DFT results

Within r2SCAN meta-GGA, monoclinic (P21/c) ZrO2 with Co on 9.38% of the cation sites and compensating vacancies on 4.69% of the O sites (stress-free, one quasi-random Zr29Co3O61 cell) (remark: not checked against measurements) is found to have a shortest edge length of the pseudo-cubic unit cell of 5.159 Å, an intermediate edge length of the pseudocubic cell of 5.170 Å and a long-axis lattice parameter of the pseudocubic cell of 5.323 Å.